In experiments on CdSe (P63mc), the band gap is 1.7 eV (300 K). r2SCAN predicts that CdSe [R3m] has a calculated smallest direct gap of 1.059 eV. M05-2X gives RhAgO2 [P63/mmc] (at the lattice parameters of AuRhO2) a calculated smallest direct gap of 6.200 eV. HISS predicts that ZnHg3MgTe5 [R3m] (under uniaxial strain of -1.2% in the [11-20] direction) has a calculated smallest direct gap of 0.827 eV, an E_strain of 0.752 meV atom⁻¹ and a uniaxial stress σ (positive in tension) of -0.602 GPa. TASK predicts that GaCu2ScO4 [P-3m1] (+1.5% equibiaxial strain in (0001)) has a calculated smallest direct gap of 2.357 eV. LDA predicts that SnPt2Ti2Si [R3m] has a calculated smallest direct gap of 1.063 eV. DD-r2SCANH gives zinc-blende Si0.5Ge0.5 (under uniaxial strain of +0.75% in the [110] direction) a calculated smallest direct gap of 2.399 eV. PBE0-1/3 gives Al2GaAs3 [P3m1] (-1% equibiaxial strain in (10-10)) a calculated smallest direct gap of 3.226 eV. RS-DDH gives Sc2GaN3 [Pmmm] (on the lattice of Sc2InN3) a calculated smallest direct gap of 1.361 eV.